Simulation summary

- amorphous InGaZnO$_{4}$ with one O atom replaced by F, 3-fold O site, pre-defect bonds to In of 2.05/2.06/2.12 Å: HISS (remark: a learned potential made the glass; not checked against measurements; one site in one model) ΔE for filling V_O with ½F$_{2}$ (q = 0 → +1, E$_{F}$ = E$_{CBM}$, negative if favorable) -4.17 eV, ΔE for filling V_O with ½F$_{2}$ (q = +2 → +1, E$_{F}$ = E$_{CBM}$, negative if favorable) -4.42 eV
- single N-for-O substitution in an amorphous oxide with cation composition In:Ga:Zn = 2:3:1, first shell of the O site before the defect is introduced: Ga at 1.87 Å, In at 2.12 and 2.14 Å: DFT-r2SCAN (remark: a learned potential made the glass; not checked against measurements, and a related check on crystals missed; one site in one model) ΔE for filling V_O with ½N$_{2}$ (q = 0 → -1, E$_{F}$ = E$_{CBM}$, negative if favorable) 0.95 eV, ΔE for filling V_O with ½N$_{2}$ (q = +2 → -1, E$_{F}$ = E$_{CBM}$, negative if favorable) 1.04 eV
- single N-for-O substitution in an amorphous oxide with cation composition In:Ga:Zn = 1:2:1, first shell of the O site before the defect is introduced: Ga at 1.84 Å, Zn at 1.92 Å, In at 2.10 Å: HISS (remark: a learned potential made the glass; not checked against measurements, and a related check on crystals missed; one site in one model; includes a lasting rearrangement of the glass) ΔE for filling V_O with ½N$_{2}$ (q = 0 → -1, E$_{F}$ = E$_{CBM}$, negative if favorable) -0.77 eV, ΔE for filling V_O with ½N$_{2}$ (q = +2 → -1, E$_{F}$ = E$_{CBM}$, negative if favorable) -1.31 eV
- fluorine incorporated in place of oxygen in an amorphous In-Zn-O network (In-to-Zn ratio of 1 to 1), host O site with Zn/In/In/Zn neighbours originally at 1.96/2.09/2.14/2.22 Å: DFT-r2SCAN (remark: a learned potential made the glass; not checked against measurements; one site in one model) ΔE for filling V_O with ½F$_{2}$ (q = 0 → +1, E$_{F}$ = E$_{CBM}$, negative if favorable) -5.29 eV, ΔE for filling V_O with ½F$_{2}$ (q = +2 → +1, E$_{F}$ = E$_{CBM}$, negative if favorable) -4.08 eV
- fluorine incorporated in place of oxygen in an amorphous In-Ga-O network (In-to-Ga ratio of 3 to 1), original O-site coordination: 1 Ga + 3 In at 2.01, 2.07, 2.08 and 2.28 Å, respectively: DD-PBE0 (remark: a learned potential made the glass; not checked against measurements; one site in one model) ΔE for filling V_O with ½F$_{2}$ (q = 0 → +1, E$_{F}$ = E$_{CBM}$, negative if favorable) -3.70 eV, ΔE for filling V_O with ½F$_{2}$ (q = +2 → +1, E$_{F}$ = E$_{CBM}$, negative if favorable) -3.72 eV
- single F-for-O substitution in an amorphous oxide with cation composition In:Ga:Zn = 1:3:6, O site, d(O–Zn) = 1.92, 1.97 Å, d(O–Ga) = 2.03 Å and d(O–In) = 2.23 Å in the defect-free cell: DD-PBE0 (remark: a learned potential made the glass; not checked against measurements; one site in one model; a lower form of another sort isn't counted) ΔE for filling V_O with ½F$_{2}$ (q = 0 → +1, E$_{F}$ = E$_{CBM}$, negative if favorable) -3.67 eV
- nitrogen incorporated in place of oxygen in an amorphous In-Zn-O network (In-to-Zn ratio of 1 to 3), O site originally coordinated by three Zn (1.93, 1.96, 2.19 Å) and one In (2.17 Å): HISS (remark: a learned potential made the glass; not checked against measurements, and a related check on crystals missed; one site in one model) ΔE for filling V_O with ½N$_{2}$ (q = 0 → -1, E$_{F}$ = E$_{CBM}$, negative if favorable) -0.47 eV, ΔE for filling V_O with ½N$_{2}$ (q = +2 → -1, E$_{F}$ = E$_{CBM}$, negative if favorable) -0.52 eV
- single F-for-O substitution in an amorphous oxide with cation composition In:Ga:Zn = 4:1:1, O site with bonds of 2.00 Å to Ga, 2.07 Å to Zn, and 2.27 and 2.30 Å to In before substitution: DFT-HSE06 (remark: a learned potential made the glass; not checked against measurements; one site in one model) ΔE for filling V_O with ½F$_{2}$ (q = +2 → +1, E$_{F}$ = E$_{CBM}$, negative if favorable) -3.77 eV
- amorphous Ga$_{2}$O$_{3}$ with one O atom replaced by N, 3-fold O site, pre-defect bonds to Ga of 1.82/1.91/1.95 Å: DFT-r2SCAN (remark: a learned potential made the glass; not checked against measurements, and a related check on crystals missed; one site in one model) ΔE for filling V_O with ½N$_{2}$ (q = 0 → -1, E$_{F}$ = E$_{CBM}$, negative if favorable) -0.03 eV, ΔE for filling V_O with ½N$_{2}$ (q = +2 → -1, E$_{F}$ = E$_{CBM}$, negative if favorable) -0.38 eV
- fluorine incorporated in place of oxygen in an amorphous In-Zn-O network (In-to-Zn ratio of 1 to 5), O site, d(O–Zn) = 1.96, 1.99, 2.01, 2.09 Å in the pristine structure: DFT-HSE06 (remark: a learned potential made the glass; not checked against measurements; one site in one model) ΔE for filling V_O with ½F$_{2}$ (q = 0 → +1, E$_{F}$ = E$_{CBM}$, negative if favorable) -4.43 eV, ΔE for filling V_O with ½F$_{2}$ (q = +2 → +1, E$_{F}$ = E$_{CBM}$, negative if favorable) -3.84 eV
- nitrogen incorporated in place of oxygen in an amorphous In-Ga-O network (In-to-Ga ratio of 1 to 1), site: O, original bonds: O–Ga 1.84 Å, O–Ga 1.84 Å, O–In 2.18 Å: HISS (remark: a learned potential made the glass; not checked against measurements, and a related check on crystals missed; one site in one model) ΔE for filling V_O with ½N$_{2}$ (q = 0 → -1, E$_{F}$ = E$_{CBM}$, negative if favorable) -0.55 eV, ΔE for filling V_O with ½N$_{2}$ (q = +2 → -1, E$_{F}$ = E$_{CBM}$, negative if favorable) -0.62 eV
- single F-for-O substitution in an amorphous oxide with cation composition In:Ga:Zn = 3:2:1, first shell of the O site before the defect is introduced: Ga at 1.84 Å, In at 2.08 and 2.11 Å: HSE06 (relaxed in HSE06) (remark: a learned potential made the glass; not checked against measurements; one site in one model) ΔE for filling V_O with ½F$_{2}$ (q = 0 → +1, E$_{F}$ = E$_{CBM}$, negative if favorable) -4.51 eV, ΔE for filling V_O with ½F$_{2}$ (q = +2 → +1, E$_{F}$ = E$_{CBM}$, negative if favorable) -3.90 eV
- nitrogen incorporated in place of oxygen in an amorphous Ga-Zn-O network (Ga-to-Zn ratio of 1 to 2), first shell of the O site before the defect is introduced: Ga at 1.82 Å, Zn at 1.92 and 1.99 Å: DFT-r2SCAN (remark: a learned potential made the glass; not checked against measurements, and a related check on crystals missed; one site in one model) ΔE for filling V_O with ½N$_{2}$ (q = 0 → -1, E$_{F}$ = E$_{CBM}$, negative if favorable) -0.13 eV, ΔE for filling V_O with ½N$_{2}$ (q = +2 → -1, E$_{F}$ = E$_{CBM}$, negative if favorable) -0.87 eV
- fluorine incorporated in place of oxygen in an amorphous In-Zn-O network (In-to-Zn ratio of 2 to 1), site average: HSE06 (relaxed in HSE06) (remark: a learned potential made the glass; not checked against measurements; the sites that gave a value needn't be typical) ΔE for filling V_O with ½F$_{2}$ (q = 0 → +1, E$_{F}$ = E$_{CBM}$, negative if favorable) -4.63 eV
- F on O's site in amorphous In-Ga oxide (In:Ga = 2:1), at an O site originally bonded to Ga at 1.90 Å, In at 2.03 Å, In at 2.18 Å: HISS (remark: a learned potential made the glass; not checked against measurements; one site in one model) ΔE for filling V_O with ½F$_{2}$ (q = 0 → +1, E$_{F}$ = E$_{CBM}$, negative if favorable) -4.68 eV, ΔE for filling V_O with ½F$_{2}$ (q = +2 → +1, E$_{F}$ = E$_{CBM}$, negative if favorable) -4.90 eV
- single Cl-for-O substitution in an amorphous oxide with cation composition In:Ga:Zn = 1:3:2, site: O, original bonds: O–Ga 1.82 Å, O–Ga 1.88 Å, O–Zn 1.94 Å: DD-PBE0 (remark: a learned potential made the glass; not checked against measurements; one site in one model) ΔE for filling V_O with ½Cl$_{2}$ (q = 0 → +1, E$_{F}$ = E$_{CBM}$, negative if favorable) -0.82 eV, ΔE for filling V_O with ½Cl$_{2}$ (q = +2 → +1, E$_{F}$ = E$_{CBM}$, negative if favorable) -3.16 eV
- fluorine incorporated in place of oxygen in an amorphous Ga-Zn-O network (Ga-to-Zn ratio of 1 to 1), site: O, original bonds: O–Ga 1.84 Å, O–Ga 1.89 Å, O–Zn 1.91 Å: DFT-HSE06 (remark: a learned potential made the glass; not checked against measurements; one site in one model; includes a lasting rearrangement of the glass) ΔE for filling V_O with ½F$_{2}$ (q = 0 → +1, E$_{F}$ = E$_{CBM}$, negative if favorable) -3.67 eV, ΔE for filling V_O with ½F$_{2}$ (q = +2 → +1, E$_{F}$ = E$_{CBM}$, negative if favorable) -5.11 eV
- N on O's site in amorphous In-Ga oxide (In:Ga = 1:5), at an O site originally bonded to Ga at 1.84 Å, Ga at 1.84 Å, Ga at 1.92 Å: DFT-r2SCAN (remark: a learned potential made the glass; not checked against measurements, and a related check on crystals missed; one site in one model) ΔE for filling V_O with ½N$_{2}$ (q = 0 → -1, E$_{F}$ = E$_{CBM}$, negative if favorable) -0.98 eV, ΔE for filling V_O with ½N$_{2}$ (q = +2 → -1, E$_{F}$ = E$_{CBM}$, negative if favorable) -2.10 eV
- single F-for-O substitution in an amorphous oxide with cation composition In:Ga:Zn = 10:1:1, O site, d(O–In) = 2.09, 2.15, 2.26, 2.42 Å in the pristine structure: HSE06 (relaxed in HSE06) (remark: a learned potential made the glass; not checked against measurements; one site in one model) ΔE for filling V_O with ½F$_{2}$ (q = 0 → +1, E$_{F}$ = E$_{CBM}$, negative if favorable) -4.42 eV, ΔE for filling V_O with ½F$_{2}$ (q = +2 → +1, E$_{F}$ = E$_{CBM}$, negative if favorable) -4.29 eV
- single F-for-O substitution in an amorphous oxide with cation composition In:Ga:Zn = 1:4:1, 3-fold O site, pre-defect bonds to Ga of 1.81/1.93/1.94 Å: DFT-r2SCAN (remark: a learned potential made the glass; not checked against measurements; one site in one model) ΔE for filling V_O with ½F$_{2}$ (q = 0 → +1, E$_{F}$ = E$_{CBM}$, negative if favorable) -4.67 eV, ΔE for filling V_O with ½F$_{2}$ (q = +2 → +1, E$_{F}$ = E$_{CBM}$, negative if favorable) -5.20 eV
- single F-for-O substitution in an amorphous oxide with cation composition In:Ga:Zn = 1:1:2, average of 3 substituted O sites with 2 Ga and 1 Zn neighbors: DFT-HSE06 (remark: a learned potential made the glass; not checked against measurements) ΔE for filling V_O with ½F$_{2}$ (q = +2 → +1, E$_{F}$ = E$_{CBM}$, negative if favorable) -4.35 eV
- N on O's site in amorphous In-Ga-Zn oxide (In:Ga:Zn = 5:1:6), at an O site originally bonded to Zn at 1.99 Å, In at 2.05 Å, Zn at 2.12 Å, In at 2.31 Å: HSE06 (relaxed in HSE06) (remark: a learned potential made the glass; not checked against measurements, and a related check on crystals missed; one site in one model) ΔE for filling V_O with ½N$_{2}$ (q = 0 → -1, E$_{F}$ = E$_{CBM}$, negative if favorable) 1.36 eV, ΔE for filling V_O with ½N$_{2}$ (q = +2 → -1, E$_{F}$ = E$_{CBM}$, negative if favorable) 0.83 eV
- single Cl-for-O substitution in an amorphous oxide with cation composition In:Ga:Zn = 2:1:2, site: O, original bond lengths: O–Zn 2.03 and 2.08 Å, O–In 2.11 and 2.25 Å: DFT-r2SCAN (remark: a learned potential made the glass; not checked against measurements; one site in one model; includes a lasting rearrangement of the glass) ΔE for filling V_O with ½Cl$_{2}$ (q = 0 → +1, E$_{F}$ = E$_{CBM}$, negative if favorable) -3.28 eV, ΔE for filling V_O with ½Cl$_{2}$ (q = +2 → +1, E$_{F}$ = E$_{CBM}$, negative if favorable) -2.40 eV
- nitrogen incorporated in place of oxygen in an amorphous In-Zn-O network (In-to-Zn ratio of 1 to 2), site: O, original bond lengths: O–Zn 1.95 and 1.98 Å, O–In 2.17 and 2.28 Å: HSE06 (relaxed in HSE06) (remark: a learned potential made the glass; not checked against measurements, and a related check on crystals missed; one site in one model) ΔE for filling V_O with ½N$_{2}$ (q = 0 → -1, E$_{F}$ = E$_{CBM}$, negative if favorable) 1.47 eV, ΔE for filling V_O with ½N$_{2}$ (q = +2 → -1, E$_{F}$ = E$_{CBM}$, negative if favorable) 3.38 eV
- F on O's site in amorphous In-Ga-Zn oxide (In:Ga:Zn = 2:1:1), at an O site originally bonded to Zn at 1.99 Å, Zn at 2.02 Å, In at 2.15 Å, In at 2.17 Å: DFT-HSE06 (remark: a learned potential made the glass; not checked against measurements; one site in one model) ΔE for filling V_O with ½F$_{2}$ (q = 0 → +1, E$_{F}$ = E$_{CBM}$, negative if favorable) -4.68 eV, ΔE for filling V_O with ½F$_{2}$ (q = +2 → +1, E$_{F}$ = E$_{CBM}$, negative if favorable) -5.27 eV
- amorphous In$_{2}$O$_{3}$ with one O atom replaced by N, O site, d(O–In) = 2.10, 2.18, 2.21, 2.22 Å in the pristine structure: DD-PBE0 (remark: a learned potential made the glass; not checked against measurements, and a related check on crystals missed; one site in one model) ΔE for filling V_O with ½N$_{2}$ (q = +2 → -1, E$_{F}$ = E$_{CBM}$, negative if favorable) 1.74 eV
- N on O's site in amorphous In-Ga-Zn oxide (In:Ga:Zn = 3:1:1), at an O site originally bonded to In at 2.03 Å, In at 2.06 Å, In at 2.09 Å: DFT-r2SCAN (remark: a learned potential made the glass; not checked against measurements, and a related check on crystals missed; one site in one model) ΔE for filling V_O with ½N$_{2}$ (q = 0 → -1, E$_{F}$ = E$_{CBM}$, negative if favorable) 1.58 eV, ΔE for filling V_O with ½N$_{2}$ (q = +2 → -1, E$_{F}$ = E$_{CBM}$, negative if favorable) 2.10 eV
- F on O's site in amorphous In-Ga-Zn oxide (In:Ga:Zn = 1:1:4), mean over sites: DD-PBE0 (remark: a learned potential made the glass; not checked against measurements; the sites that gave a value needn't be typical) ΔE for filling V_O with ½F$_{2}$ (q = 0 → +1, E$_{F}$ = E$_{CBM}$, negative if favorable) -3.96 eV, ΔE for filling V_O with ½F$_{2}$ (q = +2 → +1, E$_{F}$ = E$_{CBM}$, negative if favorable) -5.17 eV
- fluorine incorporated in place of oxygen in an amorphous In-Zn-O network (In-to-Zn ratio of 5 to 1), site: O, original bond lengths: O–Zn 1.97 and 2.01 Å, O–In 2.16 and 2.18 Å: HISS (remark: a learned potential made the glass; not checked against measurements; one site in one model) ΔE for filling V_O with ½F$_{2}$ (q = 0 → +1, E$_{F}$ = E$_{CBM}$, negative if favorable) -5.68 eV, ΔE for filling V_O with ½F$_{2}$ (q = +2 → +1, E$_{F}$ = E$_{CBM}$, negative if favorable) -4.89 eV
- fluorine incorporated in place of oxygen in an amorphous Ga-Zn-O network (Ga-to-Zn ratio of 2 to 1), 3-fold O site, pre-defect bonds to Ga of 1.87/1.90/1.94 Å: HISS (remark: a learned potential made the glass; not checked against measurements; one site in one model) ΔE for filling V_O with ½F$_{2}$ (q = 0 → +1, E$_{F}$ = E$_{CBM}$, negative if favorable) -3.51 eV, ΔE for filling V_O with ½F$_{2}$ (q = +2 → +1, E$_{F}$ = E$_{CBM}$, negative if favorable) -5.55 eV
- single N-for-O substitution in an amorphous oxide with cation composition In:Ga:Zn = 3:1:2, site average: HISS (remark: a learned potential made the glass; not checked against measurements, and a related check on crystals missed; the sites that gave a value needn't be typical) ΔE for filling V_O with ½N$_{2}$ (q = 0 → -1, E$_{F}$ = E$_{CBM}$, negative if favorable) 0.49 eV, ΔE for filling V_O with ½N$_{2}$ (q = +2 → -1, E$_{F}$ = E$_{CBM}$, negative if favorable) -0.07 eV